At the r2SCAN+rVV10 level, a surface Hf atom (bonded to 6 O, and to Cl of the adsorbate; 4.0 Å below the adsorbate-free surface's top heavy atom) beside intact adsorbed Cl2 on amorphous HfO2 with 6.7 F per nm² (coverage 0.84 per nm²) (remark: one small patch, and a learned potential made the glass; the surface is metastable, as it has a lower form) shows a shortest bond length Hf-O of 1.99 Å, a longest bond length Hf-O of 2.18 Å and a bond length Hf-Cl (to the adsorbate) of 3.07 Å.